First-principles data

| Crystal | Space group | System | Functional | Remark | Isotropic HFCC of ⁸⁹Y [MHz] | Axial component b of the ⁸⁹Y hyperfine tensor (where A∥ = a + 2b) [MHz] |
|---|---|---|---|---|---|---|
| cubic Y2O3 | Ia-3 | Ca-Zr pair (Ca_{Y}–Zr_{Y}), charge -1, spin 1/2, on the Y site with 6 O at a mean 2.28 Å and the Y site with 6 O at a mean 2.28 Å, about C1 symmetry, nucleus: Y with 6 O at 2.24 to 2.39 Å, 3.8 Å from the atom with the most spin | PBEsol on HSE06 geometries | hardly checked against measurements for such a metal; the orbital term is left out, and may be large; the isotropic part lacks core polarization | -17.0 | -2.16 |